Simulation summary

[PBEsol+D3(BJ)] In₄As₃Sb (space group R3m, No. 160), -1.5% biaxial strain in the (0001) plane, other dimensions held: computed electronic band gap = 0.00 eV
[MGGAC] CdZn3S2Se2 (space group Amm2), on the lattice of MgZn3S2Se2: computed electronic band gap = 2.42 eV
[vdW-DF-cx] Sc₄ZnC₂S (space group P6̄m2, No. 187): computed electronic band gap = 0.00 eV
[HSE06] Ga₅Sb₃Se₃ (space group Pmm2, No. 25): computed electronic band gap = 0.79 eV
[SCAN+rVV10] half-Heusler PtTiGe (space group F4̄3m, No. 216), -3% biaxial strain in the (110) plane: computed electronic band gap = 1.01 eV
[r²SCAN] SnCu₂MgTe₄ (space group I4̄, No. 82): computed electronic band gap = 0.21 eV
[HSE06] Ag₂MgGeSSe₃ (space group Cm, No. 8): computed electronic band gap = 1.32 eV
[HSE12s] BaMgZn2 (space group Fm-3m): computed electronic band gap = 0.00 eV
[PBEsol0+SOC] Zn₄BeS₅ (space group I4̄m2, No. 119), on the lattice of BeZn4Se5: computed electronic band gap = 3.52 eV
[r²SCAN] Sn₃GeSe₄ (space group Pm, No. 6): computed electronic band gap = 0.80 eV
[BEEF-vdW] Al₂Sr₃As₃P (space group C2, No. 5), +2.4% uniaxial strain along [100], other dimensions held: computed electronic band gap = 1.35 eV
[HSEsol] NbTa₆ (space group R3̄, No. 148): computed electronic band gap = 0.00 eV